First-principles data

Calculations on an isolated 0.67 nm thick (110) slab of tungsten (space group Im-3m) (slab of 3 atomic layers, ordered H adlayer (7 atoms/nm²) on the top surface, 300 K, transport along [1-1-1]) with RPBE on rescaled r2SCAN geometries (remark: not checked against measurements) yield a ballistic electrical conductance per unit width with a rigid -0.2 eV shift of the Fermi level of 10.5 G₀/nm, a ballistic electrical conductance per unit width with a rigid -0.1 eV shift of the Fermi level of 9.65 G₀/nm, a ballistic electrical conductance per unit width with a rigid +0.1 eV shift of the Fermi level of 9.99 G₀/nm and a ballistic electrical conductance per unit width with a rigid +0.2 eV shift of the Fermi level of 10.9 G₀/nm.
With PBEsol on rescaled r2SCAN geometries, we obtain for an isolated 1.1 nm thick (100) slab of molybdenum (space group Im-3m) (at 300 K, for charge transport in the [001] direction in a slab of 7 atomic planes) (remark: not checked against measurements; functionals differ widely on its moments) a ballistic conductance per unit width of 15.8 G₀/nm, a ballistic Landauer conductance per cross-sectional area G/A of 1.12 ×10¹⁵ S/m², a specific ballistic conductance (G/A) divided by its bulk value of 0.854 and a ratio of electrical conductivity to that of the bulk for a common constant relaxation time of 0.460.
Calculations on a free-standing 1.77 nm thick (100) film of CoSi2 (space group Fm-3m) (13 atomic layers, both faces Si-terminated, 300 K, current along [001]) with RPBE on rescaled r2SCAN geometries (remark: not checked against measurements) yield a ballistic conductance per unit width of 19.9 G₀/nm, a ballistic Landauer conductance per cross-sectional area G/A of 0.861 ×10¹⁵ S/m², a specific ballistic conductance (G/A) divided by its bulk value of 1.09 and a ratio of electrical conductivity to that of the bulk for a common constant relaxation time of 0.919.
With PBEsol + non-self-consistent spin-orbit coupling on rescaled r2SCAN geometries, we obtain for an isolated 0.59 nm thick (101) slab of molybdenum disilicide (space group I4/mmm) (slab of 6 atomic planes cleaved to leave Si 0.99 Å above the underlying Mo plane on each face, conduction along [1-1-1] at 300 K) (remark: not checked against measurements) a ballistic electrical conductance per unit width with a rigid -0.2 eV shift of the Fermi level of 4.91 G₀/nm, a ballistic electrical conductance per unit width with a rigid -0.1 eV shift of the Fermi level of 4.79 G₀/nm, a ballistic electrical conductance per unit width with a rigid +0.1 eV shift of the Fermi level of 4.52 G₀/nm and a ballistic electrical conductance per unit width with a rigid +0.2 eV shift of the Fermi level of 4.70 G₀/nm.
With RPBE on rescaled r2SCAN geometries, we obtain for an isolated 1.14 nm thick (110) slab of tungsten disilicide (space group I4/mmm) (at 300 K, for charge transport in the [1-10] direction in a slab of 5 atomic planes) (remark: not checked against measurements) a ballistic conductance per unit width of 6.47 G₀/nm, a ballistic Landauer conductance per cross-sectional area G/A of 0.437 ×10¹⁵ S/m², a specific ballistic conductance (G/A) divided by its bulk value of 3.29 and a ratio of electrical conductivity to that of the bulk for a common constant relaxation time of 1.81.
With PBEsol on rescaled r2SCAN geometries, we obtain for a free-standing 0.88 nm thick (110) film of Cu (space group Fm-3m) (7 atomic layers, 300 K, current along [001]) (remark: not checked against measurements) a ballistic conductance per unit width of 11.1 G₀/nm, a ballistic Landauer conductance per cross-sectional area G/A of 0.978 ×10¹⁵ S/m², a specific ballistic conductance (G/A) divided by its bulk value of 0.875 and a ratio of electrical conductivity to that of the bulk for a common constant relaxation time of 0.775.
With r2SCAN, we obtain for an isolated 0.23 nm thick (110) slab of tantalum (space group Im-3m) (1 monolayer, 300 K, transport along [001]) (remark: not checked against measurements) a ballistic conductance per unit width of 8.01 G₀/nm, a ballistic Landauer conductance per cross-sectional area G/A of 2.65 ×10¹⁵ S/m², a specific ballistic conductance (G/A) divided by its bulk value of 1.51 and a ratio of electrical conductivity to that of the bulk for a common constant relaxation time of 1.65.
With r2SCAN, we obtain for an isolated 2.3 nm thick (111) slab of aluminum (space group Fm-3m) (at 300 K, for charge transport in the [10-1] direction in a slab of 10 atomic planes) (remark: not checked against measurements) a ballistic conductance per unit width of 34.7 G₀/nm, a ballistic Landauer conductance per cross-sectional area G/A of 1.17 ×10¹⁵ S/m², a specific ballistic conductance (G/A) divided by its bulk value of 0.849 and a ratio of electrical conductivity to that of the bulk for a common constant relaxation time of 0.709.
Calculations on an isolated 1.9 nm thick (110) slab of ruthenium aluminide (space group Pm-3m) (slab of 9 atomic layers, ordered F adlayer (7.9 atoms/nm²) on the top surface, 300 K, transport along [1-10]) with r2SCAN (remark: not checked against measurements) yield a ballistic conductance per unit width of 20.6 G₀/nm, a ballistic Landauer conductance per cross-sectional area G/A of 0.843 ×10¹⁵ S/m², a specific ballistic conductance (G/A) divided by its bulk value of 0.619 and a ratio of electrical conductivity to that of the bulk for a common constant relaxation time of 0.455.
Calculations on an isolated 0.64 nm thick (100) slab of titanium nitride (space group Fm-3m) (slab of 3 atomic layers, ordered F adlayer (5.6 atoms/nm²) on the top surface, 300 K, transport along [001]) with PBEsol on rescaled r2SCAN geometries (remark: not checked against measurements) yield a ballistic electrical conductance per unit width with a rigid -0.2 eV shift of the Fermi level of 7.10 G₀/nm, a ballistic electrical conductance per unit width with a rigid -0.1 eV shift of the Fermi level of 6.90 G₀/nm, a ballistic electrical conductance per unit width with a rigid +0.1 eV shift of the Fermi level of 6.96 G₀/nm and a ballistic electrical conductance per unit width with a rigid +0.2 eV shift of the Fermi level of 7.70 G₀/nm.
With PBEsol on rescaled r2SCAN geometries, we obtain for an isolated 0.47 nm thick (111) slab of scandium trialuminide (space group Pm-3m) (at 300 K, for charge transport in the [10-1] direction in a slab of 2 atomic planes) (remark: not checked against measurements) a ballistic electrical conductance per unit width with a rigid -0.2 eV shift of the Fermi level of 5.79 G₀/nm, a ballistic electrical conductance per unit width with a rigid -0.1 eV shift of the Fermi level of 5.37 G₀/nm, a ballistic electrical conductance per unit width with a rigid +0.1 eV shift of the Fermi level of 4.96 G₀/nm and a ballistic electrical conductance per unit width with a rigid +0.2 eV shift of the Fermi level of 4.55 G₀/nm.
With PBEsol on rescaled r2SCAN geometries, we obtain for an isolated 0.67 nm thick (010) slab of nickel monosilicide (space group Pnma) (slab of 4 atomic layers, ordered F adlayer (3.5 atoms/nm²) on the top surface, 300 K, transport along [001]) (remark: not checked against measurements) a ballistic electrical conductance per unit width with a rigid -0.2 eV shift of the Fermi level of 3.18 G₀/nm, a ballistic electrical conductance per unit width with a rigid -0.1 eV shift of the Fermi level of 2.89 G₀/nm, a ballistic electrical conductance per unit width with a rigid +0.1 eV shift of the Fermi level of 3.16 G₀/nm and a ballistic electrical conductance per unit width with a rigid +0.2 eV shift of the Fermi level of 3.79 G₀/nm.
Calculations on an isolated 0.67 nm thick (111) slab of iridium (space group Fm-3m) (slab of 3 atomic layers, ordered O adlayer (7.8 atoms/nm²) on the top surface, 300 K, transport along [1-21]) with PBEsol + non-self-consistent spin-orbit coupling on rescaled r2SCAN geometries (remark: not checked against measurements; functionals differ widely on its moments) yield a ballistic electrical conductance per unit width with a rigid -0.2 eV shift of the Fermi level of 12.5 G₀/nm, a ballistic electrical conductance per unit width with a rigid -0.1 eV shift of the Fermi level of 12.5 G₀/nm, a ballistic electrical conductance per unit width with a rigid +0.1 eV shift of the Fermi level of 12.5 G₀/nm and a ballistic electrical conductance per unit width with a rigid +0.2 eV shift of the Fermi level of 11.7 G₀/nm.
Calculations on an isolated 0.62 nm thick (111) slab of nickel disilicide (space group Fm-3m) (atomic layers: 6, termination: Si on Ni (both surfaces), as-cut outer layer spacing: 0.78 Å, adsorbate: H (ordered, top surface), coverage: 8 atoms/nm², temperature: 300 K, current direction: [1-21]) with PBEsol on rescaled r2SCAN geometries (remark: not checked against measurements) yield a ballistic conductance per unit width of 4.98 G₀/nm, a ballistic Landauer conductance per cross-sectional area G/A of 0.620 ×10¹⁵ S/m², a specific ballistic conductance (G/A) divided by its bulk value of 1.02, a ratio of electrical conductivity to that of the bulk for a common constant relaxation time of 0.793 and a G↑/(G↑ + G↓) in the ballistic limit (↑ = majority spin) of 41 %.
Calculations on an isolated 0.9 nm thick (010) slab of platinum silicide (space group Pnma) (at 300 K, for charge transport in the [001] direction in a slab of 5 atomic planes) with RPBE on rescaled r2SCAN geometries (remark: not checked against measurements) yield a ballistic conductance per unit width of 2.73 G₀/nm, a ballistic Landauer conductance per cross-sectional area G/A of 0.231 ×10¹⁵ S/m², a specific ballistic conductance (G/A) divided by its bulk value of 0.602 and a ratio of electrical conductivity to that of the bulk for a common constant relaxation time of 0.282.
Calculations on an isolated 1.3 nm thick (100) slab of titanium monosilicide (space group Pnma) (slab of 16 atomic planes cleaved to leave Ti 0.86 Å above the underlying Si plane on each face, conduction along [010] at 300 K) with RPBE on rescaled r2SCAN geometries (remark: not checked against measurements; very sensitive to the Fermi level) yield a ballistic electrical conductance per unit width with a rigid -0.2 eV shift of the Fermi level of 5.27 G₀/nm, a ballistic electrical conductance per unit width with a rigid -0.1 eV shift of the Fermi level of 4.54 G₀/nm, a ballistic electrical conductance per unit width with a rigid +0.1 eV shift of the Fermi level of 3.92 G₀/nm and a ballistic electrical conductance per unit width with a rigid +0.2 eV shift of the Fermi level of 5.03 G₀/nm.
With r2SCAN, we obtain for an isolated 2.96 nm thick (110) slab of AlIr (space group Pm-3m) (at 300 K, for charge transport in the [1-10] direction in a slab of 14 atomic planes) (remark: not checked against measurements) a ballistic conductance per unit width of 9.89 G₀/nm, a ballistic Landauer conductance per cross-sectional area G/A of 0.259 ×10¹⁵ S/m², a specific ballistic conductance (G/A) divided by its bulk value of 0.844 and a ratio of electrical conductivity to that of the bulk for a common constant relaxation time of 0.672.
Calculations on an isolated 1.05 nm thick (110) slab of rhodium aluminide (space group Pm-3m) (slab of 5 atomic layers, ordered O adlayer (8 atoms/nm²) on the top surface, 300 K, transport along [1-10]) with PBEsol on rescaled r2SCAN geometries (remark: not checked against measurements) yield a ballistic electrical conductance per unit width with a rigid -0.2 eV shift of the Fermi level of 4.15 G₀/nm, a ballistic electrical conductance per unit width with a rigid -0.1 eV shift of the Fermi level of 4.21 G₀/nm, a ballistic electrical conductance per unit width with a rigid +0.1 eV shift of the Fermi level of 4.42 G₀/nm and a ballistic electrical conductance per unit width with a rigid +0.2 eV shift of the Fermi level of 4.83 G₀/nm.
Calculations on an isolated 0.44 nm thick (100) slab of Ru2Si (space group Pnma) (slab of 10 atomic planes cleaved to leave Ru 0.18 Å above the underlying Si plane on each face, conduction along [010] at 300 K) with r2SCAN (remark: not checked against measurements; magnetic here, unlike the bulk, perhaps spuriously; functionals differ widely on its moments; a lower magnetic state may have been missed) yield a ballistic electrical conductance per unit width with a rigid -0.2 eV shift of the Fermi level of 5.12 G₀/nm, a ballistic electrical conductance per unit width with a rigid -0.1 eV shift of the Fermi level of 4.47 G₀/nm, a ballistic electrical conductance per unit width with a rigid +0.1 eV shift of the Fermi level of 4.23 G₀/nm and a ballistic electrical conductance per unit width with a rigid +0.2 eV shift of the Fermi level of 4.34 G₀/nm.
Calculations on an isolated 0.85 nm thick (0001) slab of ruthenium (space group P63/mmc) (at 300 K, for charge transport in the [1-100] direction in a slab of 4 atomic planes) with PBEsol on rescaled r2SCAN geometries (remark: not checked against measurements) yield a ballistic conductance per unit width of 20.1 G₀/nm, a ballistic Landauer conductance per cross-sectional area G/A of 1.84 ×10¹⁵ S/m², a specific ballistic conductance (G/A) divided by its bulk value of 1.30 and a ratio of electrical conductivity to that of the bulk for a common constant relaxation time of 0.987.
With r2SCAN, we obtain for a free-standing 4.1 nm thick (0001) film of Os (space group P63/mmc) (19 atomic layers, 300 K, current along [11-20]) (remark: not checked against measurements; a lower magnetic state may have been missed) a ballistic conductance per unit width of 64.2 G₀/nm, a ballistic Landauer conductance per cross-sectional area G/A of 1.21 ×10¹⁵ S/m², a specific ballistic conductance (G/A) divided by its bulk value of 1.03 and a ratio of electrical conductivity to that of the bulk for a common constant relaxation time of 0.978.
Calculations on an isolated 0.94 nm thick (110) slab of rhodium (space group Fm-3m) (at 300 K, for charge transport in the [1-10] direction in a slab of 7 atomic planes) with PBEsol on rescaled r2SCAN geometries (remark: not checked against measurements; functionals differ widely on its moments) yield a ballistic electrical conductance per unit width with a rigid -0.2 eV shift of the Fermi level of 21.3 G₀/nm, a ballistic electrical conductance per unit width with a rigid -0.1 eV shift of the Fermi level of 22.9 G₀/nm, a ballistic electrical conductance per unit width with a rigid +0.1 eV shift of the Fermi level of 21.9 G₀/nm and a ballistic electrical conductance per unit width with a rigid +0.2 eV shift of the Fermi level of 21.0 G₀/nm.
Calculations on an isolated 0.99 nm thick (0001) slab of cobalt (space group P63/mmc) (at 300 K, for charge transport in the [1-100] direction in a slab of 5 atomic planes) with r2SCAN on rescaled PBEsol geometries (remark: not checked against measurements; a lower magnetic state may have been missed) yield a ballistic electrical conductance per unit width with a rigid -0.2 eV shift of the Fermi level of 13.3 G₀/nm, a ballistic electrical conductance per unit width with a rigid -0.1 eV shift of the Fermi level of 14.6 G₀/nm, a ballistic electrical conductance per unit width with a rigid +0.1 eV shift of the Fermi level of 14.6 G₀/nm and a ballistic electrical conductance per unit width with a rigid +0.2 eV shift of the Fermi level of 14.2 G₀/nm.
With r2SCAN on rescaled PBEsol geometries, we obtain for an isolated 1.8 nm thick (110) slab of platinum (space group Fm-3m) (at 300 K, for charge transport in the [1-10] direction in a slab of 13 atomic planes) (remark: not checked against measurements) a ballistic electrical conductance per unit width with a rigid -0.2 eV shift of the Fermi level of 41.7 G₀/nm, a ballistic electrical conductance per unit width with a rigid -0.1 eV shift of the Fermi level of 44.3 G₀/nm, a ballistic electrical conductance per unit width with a rigid +0.1 eV shift of the Fermi level of 36.7 G₀/nm and a ballistic electrical conductance per unit width with a rigid +0.2 eV shift of the Fermi level of 31.8 G₀/nm.
Calculations on an isolated 1.43 nm thick (0001) slab of molybdenum phosphide (space group P-6m2) (9-atomic-layer slab, Mo termination on both surfaces, 300 K, current ∥ [1-100]) with PBEsol on rescaled r2SCAN geometries (remark: not checked against measurements) yield a ballistic electrical conductance per unit width with a rigid -0.2 eV shift of the Fermi level of 14.0 G₀/nm, a ballistic electrical conductance per unit width with a rigid -0.1 eV shift of the Fermi level of 12.7 G₀/nm, a ballistic electrical conductance per unit width with a rigid +0.1 eV shift of the Fermi level of 10.8 G₀/nm and a ballistic electrical conductance per unit width with a rigid +0.2 eV shift of the Fermi level of 11.1 G₀/nm.
Calculations on an isolated 1.13 nm thick (110) slab of copper dialuminide (space group I4/mcm) (slab of 11 atomic planes cleaved to leave Al 0.77 Å above the underlying Cu plane on each face, conduction along [001] at 300 K) with RPBE on rescaled r2SCAN geometries (remark: not checked against measurements) yield a ballistic electrical conductance per unit width with a rigid -0.2 eV shift of the Fermi level of 15.5 G₀/nm, a ballistic electrical conductance per unit width with a rigid -0.1 eV shift of the Fermi level of 14.4 G₀/nm, a ballistic electrical conductance per unit width with a rigid +0.1 eV shift of the Fermi level of 14.3 G₀/nm and a ballistic electrical conductance per unit width with a rigid +0.2 eV shift of the Fermi level of 15.5 G₀/nm.
Calculations on an isolated 1.17 nm thick (100) slab of niobium phosphide (space group I41md) (at 300 K, for charge transport in the [010] direction in a slab of 7 atomic planes) with PBEsol + non-self-consistent spin-orbit coupling on rescaled r2SCAN geometries (remark: not checked against measurements; functionals differ widely on its moments; very sensitive to the Fermi level) yield a ballistic electrical conductance per unit width with a rigid -0.2 eV shift of the Fermi level of 5.75 G₀/nm, a ballistic electrical conductance per unit width with a rigid -0.1 eV shift of the Fermi level of 5.04 G₀/nm, a ballistic electrical conductance per unit width with a rigid +0.1 eV shift of the Fermi level of 4.62 G₀/nm and a ballistic electrical conductance per unit width with a rigid +0.2 eV shift of the Fermi level of 4.12 G₀/nm.
With PBEsol + non-self-consistent spin-orbit coupling on rescaled r2SCAN geometries, we obtain for an isolated 0.72 nm thick (0001) slab of tantalum nitride (space group P-6m2) (5-atomic-layer slab, Ta termination on both surfaces, 300 K, current ∥ [11-20]) (remark: not checked against measurements; functionals differ widely on its moments) a ballistic electrical conductance per unit width with a rigid -0.2 eV shift of the Fermi level of 9.44 G₀/nm, a ballistic electrical conductance per unit width with a rigid -0.1 eV shift of the Fermi level of 8.83 G₀/nm, a ballistic electrical conductance per unit width with a rigid +0.1 eV shift of the Fermi level of 6.85 G₀/nm and a ballistic electrical conductance per unit width with a rigid +0.2 eV shift of the Fermi level of 5.44 G₀/nm.
With PBEsol on rescaled r2SCAN geometries, we obtain for an isolated 0.66 nm thick (100) slab of cobalt monosilicide (space group P213) (12 atomic layers, Co/Si termination on both surfaces, each cut 0.87 Å above the next Co/Si layer, ordered O adlayer on the top surface at 5.2 atoms/nm², T = 300 K, transport along the higher-conductance in-plane <100> direction) (remark: not checked against measurements) a ballistic conductance per unit width of 2.75 G₀/nm, a ballistic Landauer conductance per cross-sectional area G/A of 0.324 ×10¹⁵ S/m², a specific ballistic conductance (G/A) divided by its bulk value of 4.28, a ratio of electrical conductivity to that of the bulk for a common constant relaxation time of 3.17 and a G↑/(G↑ + G↓) in the ballistic limit (↑ = majority spin) of 60 %.
With PBEsol on rescaled r2SCAN geometries, we obtain for a free-standing 0.82 nm thick (110) film of RuSi (space group Pm-3m) (4 atomic layers, 300 K, current along [1-10]) (remark: not checked against measurements) a ballistic electrical conductance per unit width with a rigid -0.2 eV shift of the Fermi level of 6.83 G₀/nm, a ballistic electrical conductance per unit width with a rigid -0.1 eV shift of the Fermi level of 6.85 G₀/nm, a ballistic electrical conductance per unit width with a rigid +0.1 eV shift of the Fermi level of 6.21 G₀/nm and a ballistic electrical conductance per unit width with a rigid +0.2 eV shift of the Fermi level of 5.82 G₀/nm.